Crystal & Space group & Theory & Result \\
\hline
Li3Sc2Se6U & C2/m & DFT (r2SCAN) & hole effective mass at 2 degrees from the crystallographic a direction 7.4 m_e; m_h* (∥ b) 7.9 m_e \\
NaZn4AsP2 & R-3m & DFT (r2SCAN) & in-plane (ab) hole effective mass 0.38 m_e; c-axis hole effective mass 4.3 m_e \\
O10SnTi4 & P-1 & DFT (r2SCAN) & hole effective mass at 12 degrees from the direction perpendicular to the bc plane 1.7 m_e; m_h* (20° from b*) 1.8 m_e; hole band mass in a direction inclined at 16° to [001] 2.7 m_e \\
LiNa4Ni5O10 & C2/m & r²SCAN+U & hole effective mass at 12° from [10−1] 2.1 m_e; m_h* (∥ b) 2.6 m_e; effective mass of holes at 27° to the ab-plane normal 7.8 m_e \\
CrF6Xe & P21/c & r²SCAN+U+rVV10 & hole effective mass at 3 degrees from the crystallographic a direction 25 m_e \\
Cl7Li3Zr & Cm & r²SCAN+rVV10 & m*_h,a 1.7 m_e; m_h* (∥ b) 6.7 m_e \\
CsLiMnS2 & I-4m2 & DFT (r2SCAN) & in-plane (ab) hole effective mass 1.4 m_e; c-axis hole effective mass 1.3 m_e \\
BrI3V2 & C2/m & r²SCAN+U+rVV10 & m_h* (∥ b) 6.1 m_e; hole band mass in a direction inclined at 8° to [001] 10 m_e; hole effective mass at 8 degrees from the direction perpendicular to the bc plane 19 m_e \\
B12ClH12K3 & R-3m & DFT (r2SCAN) & in-plane (ab) hole effective mass 3.1 m_e; c-axis hole effective mass 6.8 m_e \\
SeSr3Te2 & P-3m1 & r²SCAN+rVV10 & in-plane (ab) hole effective mass 0.58 m_e; c-axis hole effective mass 1.0 m_e \\
F6LiNiZn & P42nm & r²SCAN+U & in-plane (ab) hole effective mass 2.6 m_e \\
Br7Na & P-1 & r²SCAN+rVV10 & hole band mass in a direction inclined at 15° to [001] 1.3 m_e; hole effective mass m_h* at 23° from [010] 1.5 m_e; hole effective mass at 5 degrees from the direction perpendicular to the bc plane 5.5 m_e \\
Br6CeLi2 & P-31c & r²SCAN+rVV10 & in-plane (ab) hole effective mass 8.2 m_e; c-axis hole effective mass 1.8 m_e \\
K2O12Te3Th & Pnma & DFT (r2SCAN) & m_h* (∥ b) 5.3 m_e; c-axis hole effective mass 5.7 m_e; m*_h,a 23 m_e \\
CaSr2Te3 & P-3m1 & r²SCAN+rVV10 & in-plane (ab) hole effective mass 0.65 m_e; c-axis hole effective mass 0.62 m_e \\
Cr3CsSe8V2 & C2/m & DFT (r2SCAN) & hole effective mass at 3° from [10−1] 0.49 m_e; m_h* (∥ b) 1.2 m_e; effective mass of holes at 25° to the ab-plane normal 5.5 m_e \\